Relaxed structures from a DFT study of O on P's site at the Ga core of the Lomer edge dislocation in GaP (F-43m)

They can include metastable forms and reference structures, such as a clean host or a free molecule. Learned potentials proposed many of the starting structures, and made any amorphous part.

The defect in the dipole's cell (Ga280OP279, charge -1), relaxed in r2SCAN:
560
Lattice="19.1433 -19.3605 -1.9294 19.1434 19.3605 1.9258 0 0 15.4207" pbc="T T T"
Ga 19.149 -17.299 -0.002
P 21.166 -15.916 -0.002
P 17.363 -15.847 -0.002
Ga 19.66 -11.764 -0.001
Ga 23.491 -11.813 -0.001
Ga 15.905 -11.671 -0.002
Ga 12.14 -11.512 -0.001
P 25.486 -10.468 -0.001
P 21.6 -10.389 -0.001
P 10.205 -10.251 -0.001
P 14.072 -10.261 -0.001
P 17.818 -10.334 -0.001
Ga 8.317 -6.382 -0.001
Ga 12.126 -6.416 -0.001
Ga 15.888 -6.319 -0.001
Ga 19.641 -6.253 -0.002
Ga 23.487 -6.22 -0.002
Ga 27.401 -6.157 -0.002
Ga 31.315 -6.157 -0.003
P 10.24 -5.124 -0.001
P 6.47 -5.007 -0.001
P 13.967 -5.026 -0.001
P 17.703 -4.883 -0.001
P 21.502 -4.843 -0.002
P 25.384 -4.785 -0.001
P 33.333 -4.78 -0.003
P 29.36 -4.71 -0.003
Ga 15.707 -1.224 -0.002
Ga 9.002 -1.11 -0.001
Ga 11.448 -0.887 -0.001
Ga 5.297 -0.784 0
Ga 19.033 -0.755 -0.002
Ga 1.447 -0.711 0
Ga 22.872 -0.678 -0.001
Ga 35.847 -0.668 -0.004
Ga 26.784 -0.587 -0.002
Ga 31.912 -0.584 -0.002
Ga 12.383 1.823 1.727
P 18.773 -18.645 1.926
Ga 21.385 -14.552 1.926
Ga 17.585 -14.497 1.927
P 23.395 -13.205 1.927
P 19.542 -13.126 1.927
P 15.829 -12.992 1.927
Ga 10.207 -8.961 1.926
Ga 14.067 -8.971 1.927
Ga 17.831 -8.999 1.928
Ga 21.62 -9.007 1.929
Ga 25.493 -9.041 1.929
P 8.286 -7.679 1.923
P 12.144 -7.7 1.928
P 15.949 -7.627 1.928
P 19.709 -7.607 1.932
P 23.547 -7.621 1.928
P 27.419 -7.589 1.928
Ga 10.282 -3.784 1.881
Ga 6.6 -3.688 1.917
Ga 13.83 -3.708 1.91
Ga 21.342 -3.469 1.928
Ga 25.265 -3.379 1.926
Ga 33.456 -3.373 1.924
Ga 29.355 -3.256 1.918
P 8.482 -2.389 1.908
P 12.039 -2.277 1.867
P 4.92 -2.123 1.928
P 19.333 -2.086 1.937
P 23.182 -2.039 1.928
P 35.543 -2.034 1.924
P 27.177 -1.93 1.925
P 31.535 -1.93 1.924
Ga 7.813 1.844 1.927
Ga 3.862 2.016 1.929
Ga 16.492 2.004 1.939
Ga 20.384 2.063 1.929
Ga 24.146 2.129 1.926
Ga 34.531 2.125 1.925
Ga 27.688 2.559 1.929
Ga 30.991 2.559 1.925
P 10.138 3.005 1.911
P 5.96 3.34 1.93
P 14.347 3.257 1.858
P 18.346 3.427 1.918
P 22.168 3.52 1.922
P 25.747 3.771 1.925
P 32.933 3.768 1.924
P 29.34 4.111 1.926
Ga 8.26 7.417 1.932
Ga 12.136 7.411 1.926
Ga 16.054 7.547 1.928
Ga 19.887 7.603 1.926
Ga 23.649 7.702 1.925
Ga 27.409 7.852 1.925
P 10.202 8.87 1.928
P 14.06 8.889 1.927
P 17.948 8.976 1.927
P 21.732 9.032 1.926
P 25.485 9.113 1.925
Ga 19.956 13.143 1.926
Ga 23.691 13.064 1.926
Ga 16.093 13.153 1.927
P 18.08 14.534 1.926
P 21.898 14.524 1.926
Ga 17.583 -3.582 1.964
P 15.607 -2.25 2.027
P 12.968 0.542 3.734
Ga 8.325 -6.366 3.835
P 10.242 -5.092 3.815
P 6.471 -5 3.845
P 13.952 -5.008 3.847
Ga 14.22 4.663 3.821
Ga 18.149 4.8 3.847
P 12.151 5.952 3.846
P 16.12 6.117 3.833
P 19.992 6.232 3.849
Ga 19.154 -17.299 3.853
P 21.173 -15.919 3.853
P 17.366 -15.848 3.855
Ga 19.661 -11.764 3.855
Ga 23.493 -11.814 3.856
Ga 15.904 -11.671 3.855
Ga 12.139 -11.51 3.854
P 25.492 -10.476 3.854
P 21.601 -10.39 3.857
P 14.071 -10.259 3.855
P 17.818 -10.335 3.855
P 10.204 -10.249 3.854
Ga 12.118 -6.402 3.851
Ga 15.871 -6.307 3.85
Ga 19.637 -6.253 3.87
Ga 23.482 -6.216 3.856
Ga 27.399 -6.149 3.855
Ga 31.313 -6.149 3.854
P 17.698 -4.888 3.894
P 21.496 -4.839 3.859
P 25.379 -4.781 3.856
P 33.333 -4.778 3.852
P 29.356 -4.692 3.855
Ga 9 -1.171 3.855
Ga 11.423 -1.173 3.864
Ga 5.311 -0.785 3.856
Ga 15.088 -0.757 3.852
Ga 1.452 -0.711 3.856
Ga 18.972 -0.718 3.856
Ga 22.856 -0.669 3.854
Ga 35.848 -0.666 3.852
Ga 26.772 -0.592 3.852
Ga 31.915 -0.587 3.853
P 7.416 0.519 3.854
P 3.507 0.669 3.856
P 16.903 0.669 3.854
P 20.782 0.718 3.854
P 24.649 0.814 3.853
P 34.042 0.805 3.853
P 28.224 1.282 3.854
P 30.459 1.282 3.851
Ga 10.188 4.454 3.859
Ga 6.137 4.716 3.859
Ga 21.955 4.872 3.852
Ga 25.65 5.091 3.853
Ga 33.034 5.087 3.852
Ga 29.343 5.355 3.853
P 8.235 5.963 3.854
P 23.715 6.376 3.853
P 27.413 6.572 3.853
P 31.275 6.569 3.853
Ga 10.21 10.314 3.857
Ga 14.069 10.319 3.857
Ga 17.945 10.366 3.854
Ga 21.732 10.373 3.853
Ga 25.499 10.41 3.851
P 16.016 11.745 3.854
P 23.614 11.746 3.851
P 12.146 11.771 3.857
P 19.86 11.771 3.854
Ga 18.257 15.911 3.855
Ga 22.088 15.881 3.855
P 20.266 17.297 3.854
Ga 12.549 1.837 5.736
P 18.773 -18.645 5.78
Ga 21.388 -14.553 5.781
Ga 17.587 -14.495 5.782
P 23.402 -13.211 5.78
P 19.545 -13.126 5.782
P 15.829 -12.992 5.782
Ga 10.204 -8.955 5.78
Ga 14.061 -8.964 5.781
Ga 17.823 -8.994 5.781
Ga 21.617 -9.005 5.787
Ga 25.493 -9.043 5.78
P 8.287 -7.667 5.766
P 12.138 -7.691 5.779
P 15.942 -7.62 5.781
P 19.704 -7.607 5.795
P 23.546 -7.622 5.782
P 27.419 -7.591 5.779
Ga 10.216 -3.861 5.777
Ga 6.576 -3.703 5.781
Ga 13.84 -3.706 5.782
Ga 17.48 -3.475 5.783
Ga 21.313 -3.454 5.782
Ga 25.254 -3.376 5.783
Ga 33.454 -3.374 5.78
Ga 29.351 -3.255 5.789
P 8.453 -2.416 5.779
P 11.973 -2.408 5.785
P 4.91 -2.124 5.782
P 15.496 -2.118 5.773
P 19.301 -2.065 5.783
P 23.166 -2.036 5.783
P 35.54 -2.034 5.779
P 27.171 -1.93 5.782
P 31.532 -1.93 5.781
Ga 7.846 1.834 5.782
Ga 3.872 2.015 5.784
Ga 16.53 2.018 5.784
Ga 20.396 2.066 5.783
Ga 24.149 2.131 5.78
Ga 34.534 2.126 5.78
Ga 27.69 2.56 5.78
Ga 30.993 2.559 5.777
P 10.199 2.976 5.775
P 5.98 3.329 5.782
P 14.419 3.32 5.773
P 18.373 3.441 5.78
P 22.177 3.524 5.783
P 25.75 3.773 5.782
P 32.935 3.768 5.78
P 29.342 4.111 5.78
Ga 8.268 7.404 5.785
Ga 12.142 7.399 5.78
Ga 16.048 7.524 5.77
Ga 19.886 7.599 5.777
Ga 23.649 7.701 5.78
Ga 27.409 7.854 5.78
P 10.207 8.861 5.781
P 14.064 8.878 5.779
P 17.942 8.963 5.774
P 21.731 9.03 5.779
P 25.484 9.114 5.778
Ga 19.954 13.139 5.783
Ga 23.693 13.066 5.776
Ga 16.092 13.151 5.782
P 18.079 14.532 5.782
P 21.896 14.522 5.781
Ga 19.154 -17.299 7.708
P 21.173 -15.919 7.707
P 17.366 -15.849 7.708
Ga 19.657 -11.763 7.709
Ga 23.495 -11.817 7.706
Ga 15.9 -11.668 7.708
Ga 12.136 -11.507 7.709
P 25.491 -10.475 7.707
P 21.602 -10.396 7.708
P 14.067 -10.256 7.709
P 17.813 -10.332 7.709
P 10.202 -10.243 7.71
Ga 8.301 -6.397 7.71
Ga 12.119 -6.404 7.709
Ga 15.874 -6.305 7.709
Ga 19.608 -6.219 7.708
Ga 23.473 -6.213 7.707
Ga 27.395 -6.156 7.706
Ga 31.313 -6.159 7.706
P 10.214 -5.139 7.709
P 6.46 -5.012 7.709
P 13.958 -5.015 7.709
P 17.662 -4.837 7.709
P 21.486 -4.832 7.708
P 25.375 -4.783 7.708
P 33.33 -4.781 7.706
P 29.356 -4.711 7.706
Ga 8.993 -1.178 7.709
Ga 11.414 -1.169 7.709
Ga 5.311 -0.786 7.71
Ga 15.086 -0.781 7.709
Ga 1.452 -0.712 7.71
Ga 18.961 -0.708 7.708
Ga 22.853 -0.668 7.709
Ga 35.848 -0.668 7.706
Ga 26.779 -0.585 7.708
Ga 31.912 -0.584 7.708
P 7.417 0.518 7.709
P 12.985 0.529 7.709
P 3.508 0.669 7.71
P 16.897 0.666 7.708
P 20.781 0.718 7.71
P 24.651 0.808 7.708
P 34.041 0.802 7.707
P 28.225 1.289 7.71
P 30.461 1.288 7.706
Ga 10.206 4.441 7.71
Ga 6.146 4.71 7.71
Ga 14.253 4.705 7.709
Ga 18.161 4.807 7.71
Ga 21.957 4.878 7.709
Ga 25.653 5.093 7.709
Ga 33.034 5.088 7.708
Ga 29.343 5.355 7.708
P 8.246 5.955 7.71
P 12.162 5.955 7.71
P 16.144 6.142 7.71
P 19.999 6.242 7.709
P 23.719 6.381 7.71
P 27.414 6.575 7.709
P 31.274 6.571 7.708
Ga 10.211 10.31 7.709
Ga 14.07 10.312 7.708
Ga 17.939 10.351 7.708
Ga 21.731 10.371 7.707
Ga 25.502 10.417 7.701
P 16.015 11.74 7.709
P 23.613 11.748 7.704
P 12.147 11.766 7.708
P 19.854 11.763 7.708
Ga 18.254 15.91 7.709
Ga 22.08 15.881 7.709
P 20.261 17.298 7.709
P 18.773 -18.646 9.635
Ga 21.384 -14.553 9.634
Ga 17.583 -14.497 9.636
P 23.396 -13.208 9.634
P 19.541 -13.127 9.635
P 15.827 -12.992 9.635
Ga 10.204 -8.955 9.639
Ga 14.061 -8.964 9.637
Ga 17.823 -8.994 9.636
Ga 21.617 -9.006 9.629
Ga 25.491 -9.04 9.632
P 12.138 -7.69 9.64
P 15.941 -7.62 9.637
P 19.704 -7.607 9.622
P 23.544 -7.621 9.633
P 27.417 -7.588 9.635
Ga 10.216 -3.861 9.641
Ga 6.576 -3.703 9.638
Ga 13.84 -3.706 9.636
Ga 17.48 -3.475 9.634
Ga 21.313 -3.455 9.634
Ga 25.253 -3.376 9.635
Ga 33.454 -3.374 9.633
Ga 29.35 -3.256 9.626
P 8.453 -2.416 9.639
P 11.973 -2.408 9.634
P 4.91 -2.125 9.637
P 15.496 -2.119 9.645
P 19.301 -2.065 9.634
P 23.165 -2.036 9.636
P 35.54 -2.034 9.633
P 27.169 -1.93 9.634
P 31.532 -1.931 9.634
Ga 7.846 1.834 9.637
Ga 3.872 2.014 9.638
Ga 16.53 2.018 9.633
Ga 20.397 2.066 9.637
Ga 24.151 2.131 9.636
Ga 34.533 2.125 9.636
Ga 27.691 2.56 9.639
Ga 30.992 2.559 9.636
P 10.2 2.976 9.644
P 5.98 3.329 9.637
P 14.42 3.32 9.644
P 18.374 3.44 9.639
P 22.178 3.523 9.634
P 25.751 3.773 9.636
P 32.935 3.768 9.635
P 29.342 4.112 9.636
Ga 8.268 7.405 9.635
Ga 12.142 7.401 9.639
Ga 16.048 7.526 9.649
Ga 19.888 7.601 9.639
Ga 23.654 7.71 9.636
Ga 27.409 7.858 9.635
P 10.207 8.863 9.638
P 14.063 8.882 9.641
P 17.942 8.963 9.643
P 21.733 9.034 9.638
P 25.49 9.127 9.636
Ga 19.951 13.139 9.634
Ga 23.684 13.06 9.635
Ga 16.09 13.15 9.636
P 18.076 14.532 9.636
P 21.891 14.521 9.635
P 8.288 -7.667 9.653
Ga 12.55 1.837 9.682
Ga 19.637 -6.253 11.548
P 17.698 -4.889 11.523
Ga 19.149 -17.299 11.563
P 21.166 -15.917 11.562
P 17.363 -15.847 11.565
Ga 19.659 -11.764 11.562
Ga 23.49 -11.813 11.56
Ga 15.903 -11.671 11.563
Ga 12.139 -11.51 11.565
P 25.486 -10.471 11.559
P 21.599 -10.389 11.56
P 14.071 -10.259 11.563
P 17.817 -10.334 11.562
P 10.204 -10.249 11.565
Ga 8.326 -6.366 11.585
Ga 12.118 -6.402 11.568
Ga 15.871 -6.307 11.567
Ga 23.482 -6.217 11.56
Ga 27.399 -6.148 11.562
Ga 31.312 -6.147 11.562
P 10.242 -5.092 11.604
P 6.471 -5 11.575
P 13.952 -5.008 11.571
P 21.496 -4.84 11.557
P 25.379 -4.781 11.562
P 33.333 -4.777 11.562
P 29.356 -4.691 11.563
Ga 9 -1.171 11.564
Ga 11.423 -1.173 11.555
Ga 5.311 -0.785 11.564
Ga 15.088 -0.757 11.566
Ga 1.452 -0.711 11.565
Ga 18.971 -0.718 11.561
Ga 22.856 -0.67 11.564
Ga 35.848 -0.667 11.561
Ga 26.772 -0.592 11.562
Ga 31.915 -0.588 11.562
P 7.416 0.519 11.565
P 3.507 0.669 11.565
P 16.903 0.669 11.562
P 20.782 0.717 11.566
P 24.648 0.814 11.564
P 34.042 0.804 11.562
P 28.224 1.282 11.564
P 30.459 1.282 11.561
Ga 10.188 4.454 11.559
Ga 6.138 4.714 11.561
Ga 14.221 4.663 11.596
Ga 18.15 4.801 11.571
Ga 21.957 4.875 11.563
Ga 25.651 5.092 11.563
Ga 33.033 5.088 11.562
Ga 29.341 5.356 11.563
P 8.235 5.963 11.565
P 12.152 5.952 11.572
P 16.12 6.117 11.586
P 19.992 6.233 11.567
P 23.717 6.38 11.563
P 27.412 6.574 11.562
P 31.273 6.571 11.562
Ga 10.209 10.314 11.563
Ga 14.069 10.319 11.567
Ga 17.945 10.366 11.563
Ga 21.734 10.375 11.566
Ga 25.503 10.417 11.571
P 16.015 11.745 11.564
P 23.615 11.75 11.567
P 12.145 11.771 11.566
P 19.86 11.771 11.564
Ga 18.254 15.91 11.563
Ga 22.08 15.88 11.563
P 20.261 17.297 11.564
P 12.968 0.542 11.684
P 15.607 -2.251 13.39
P 18.769 -18.645 13.491
Ga 21.382 -14.552 13.49
Ga 17.585 -14.495 13.491
P 23.391 -13.203 13.49
P 19.541 -13.124 13.491
P 15.828 -12.992 13.491
Ga 10.207 -8.961 13.493
Ga 14.067 -8.97 13.491
Ga 17.83 -8.999 13.49
Ga 21.619 -9.007 13.489
Ga 25.493 -9.041 13.488
P 8.286 -7.679 13.497
P 12.144 -7.7 13.491
P 15.949 -7.627 13.49
P 19.708 -7.607 13.485
P 23.547 -7.621 13.489
P 27.418 -7.588 13.489
Ga 10.282 -3.784 13.538
Ga 6.601 -3.688 13.502
Ga 13.831 -3.709 13.509
Ga 17.584 -3.582 13.454
Ga 21.343 -3.47 13.488
Ga 25.266 -3.38 13.492
Ga 33.456 -3.373 13.49
Ga 29.355 -3.256 13.498
P 8.482 -2.388 13.511
P 4.921 -2.123 13.493
P 19.334 -2.087 13.479
P 23.183 -2.04 13.491
P 35.542 -2.034 13.489
P 27.178 -1.93 13.491
P 31.534 -1.931 13.491
Ga 7.813 1.843 13.492
Ga 3.862 2.016 13.492
Ga 16.491 2.004 13.477
Ga 20.383 2.064 13.489
Ga 24.143 2.131 13.489
Ga 34.531 2.126 13.489
Ga 27.687 2.559 13.489
Ga 30.991 2.559 13.487
P 10.138 3.006 13.508
P 5.961 3.339 13.49
P 18.345 3.429 13.501
P 22.166 3.523 13.493
P 25.745 3.772 13.491
P 32.933 3.769 13.489
P 29.339 4.11 13.489
Ga 8.261 7.416 13.487
Ga 12.136 7.41 13.493
Ga 16.056 7.546 13.491
Ga 19.887 7.603 13.491
Ga 23.649 7.702 13.492
Ga 27.409 7.854 13.491
P 10.203 8.869 13.491
P 14.062 8.885 13.492
P 17.949 8.975 13.49
P 21.733 9.033 13.492
P 25.485 9.115 13.493
Ga 19.956 13.142 13.492
Ga 23.694 13.067 13.496
Ga 16.092 13.153 13.492
P 18.079 14.533 13.492
P 21.897 14.524 13.492
P 12.04 -2.277 13.552
P 14.346 3.257 13.56
Ga 12.383 1.823 13.691
P 7.383 0.537 15.42
P 3.498 0.672 15.421
P 16.922 0.676 15.418
P 20.798 0.721 15.419
P 24.656 0.811 15.417
P 34.039 0.802 15.418
O 12.346 0.894 15.419
P 28.225 1.29 15.42
P 30.46 1.288 15.416
Ga 10.159 4.485 15.42
Ga 6.13 4.717 15.42
Ga 14.253 4.727 15.419
Ga 18.15 4.81 15.42
Ga 21.95 4.877 15.419
Ga 25.65 5.091 15.418
Ga 33.034 5.087 15.417
Ga 29.342 5.353 15.418
P 8.219 5.982 15.42
P 12.149 5.964 15.42
P 16.142 6.155 15.42
P 19.992 6.239 15.419
P 23.714 6.377 15.419
P 27.412 6.572 15.418
P 31.273 6.569 15.417
Ga 10.208 10.316 15.419
Ga 14.069 10.32 15.419
Ga 17.946 10.366 15.419
Ga 21.732 10.373 15.419
Ga 25.499 10.411 15.42
P 16.016 11.746 15.419
P 23.614 11.747 15.42
P 12.146 11.771 15.418
P 19.861 11.772 15.419
Ga 18.257 15.911 15.42
Ga 22.088 15.882 15.418
P 20.266 17.298 15.419
